{"compound": "BaBiSe2F", "space_group": "P4/nmm", "system": "+1.5% uniaxial strain along [110]", "method": "AM05", "remark": "doubtful", "hole eff. mass (directional harmonic avg.) [m_e]": 1.918}
{"compound": "Pb2ZrTiN4", "space_group": "P4mm, No. 99", "system": "in the unit cell of Ba2ZrTiN4", "method": "GGA-PBEsol", "hole eff. mass (directional harmonic avg.) [m_e]": 0.271}
{"compound": "ordered MoTe1.75Se0.25", "space_group": "Cm, No. 8", "method": "r²SCAN", "hole eff. mass (directional harmonic avg.) [m_e]": 1.579}
{"compound": "AlBNP", "space_group": "C2/m", "system": "at 5 GPa", "method": "r2SCAN+rVV10", "hole eff. mass (directional harmonic avg.) [m_e]": 0.619}
{"compound": "Y3ScO6", "space_group": "R3, No. 146", "system": "uniaxial strain ∥ [0001]: -0.8%", "method": "HSE", "remark": "doubtful", "hole eff. mass (directional harmonic avg.) [m_e]": 2.481}
{"compound": "MgZn6Se5Te2", "space_group": "R3m", "system": "-1.6% biaxial strain in the (0001) plane", "method": "r²SCAN", "hole eff. mass (directional harmonic avg.) [m_e]": 0.382, "strain energy [meV atom⁻¹]": 4.864, "half-trace of the in-plane stress tensor (compression negative) [GPa]": -1.934}
{"compound": "Rb2NaLaF6", "space_group": "I4/m, No. 87", "method": "GGA-PBEsol", "remark": "doubtful", "hole eff. mass (directional harmonic avg.) [m_e]": 7.438}
{"compound": "Li2HgSiSSe3", "space_group": "Cm", "method": "optB88-vdW+U", "remark": "doubtful", "hole eff. mass (directional harmonic avg.) [m_e]": 1.076}
{"compound": "MgHgCdSe3", "space_group": "P3m1", "system": "on the lattice of MgHgCdS3", "method": "GLLB-SC", "hole eff. mass (directional harmonic avg.) [m_e]": 0.320}
{"compound": "Nb2O5", "space_group": "Pmma, No. 51", "method": "r2SCAN+rVV10", "hole eff. mass (directional harmonic avg.) [m_e]": 1.787}
{"compound": "C6H5BrN2", "space_group": "P-1, No. 2", "system": "pressure: 4 GPa", "method": "LDA", "remark": "doubtful", "hole eff. mass (directional harmonic avg.) [m_e]": 4.806}
{"compound": "C2H18CdN2O12S2", "space_group": "P-1, No. 2", "method": "HSE06+D3(BJ)", "remark": "doubtful", "hole eff. mass (directional harmonic avg.) [m_e]": 3.533}